Calculated properties

| Compound | System | Method | Remark | Result |
|---|---|---|---|---|
| amorphous In2O3 | O atom (bonded to 4 In; to 3 In without the defect; 3.34 Å from the defect) at an O vacancy holding two H (charge 0; as two H on metals; the missing O was bonded to 3 In; nearest metals In at 2.2 Å, In at 2.3 Å, In at 2.4 Å, In at 3.2 Å and In at 3.2 Å) | r2SCAN | such values missed their lab check; a learned potential made the glass | quadrupole coupling C_Q of ¹⁷O 2.43 MHz; field-gradient asymmetry η 0.71 |
| a-InGaO (In:Ga = 1:5) | O atom (bonded to 4 Ga; 3.76 Å from the defect) at an O vacancy (charge 0; the missing O was bonded to 3 Ga; nearest metals Ga at 1.4 Å, Ga at 1.7 Å, Ga at 2.8 Å, Ga at 3.1 Å and Ga at 3.3 Å) | LAK on r2SCAN geometries | such values missed their lab check; a learned potential made the glass; includes a lasting rearrangement of the glass | quadrupole coupling C_Q of ¹⁷O -2.05 MHz |
| non-crystalline In–Ga–Zn oxide with [In]:[Ga]:[Zn] = 2:1:2 | O atom (bonded to 1 In, 1 Ga and 1 Zn; 3.30 Å from the defect) at interstitial H (charge +1; as a hydroxyl; nearest metals In at 2.6 Å, Zn at 2.7 Å, In at 2.7 Å, Ga at 2.7 Å and In at 3.0 Å) | LAK on r2SCAN geometries | such values missed their lab check; a learned potential made the glass | quadrupole coupling C_Q of ¹⁷O 4.96 MHz |
| amorphous Ga-Zn oxide (Ga:Zn = 5:1) | O atom (bonded to 2 Ga and 2 Zn; 3.89 Å from the defect) at an O vacancy holding one H (charge +1; as H on metal; the missing O was bonded to 3 Ga; nearest metals Ga at 1.9 Å, Ga at 2.0 Å, Ga at 2.3 Å, Ga at 3.4 Å and Ga at 3.4 Å) | HSE06 on r2SCAN geometries | such values missed their lab check; a learned potential made the glass | quadrupole coupling C_Q of ¹⁷O 2.72 MHz |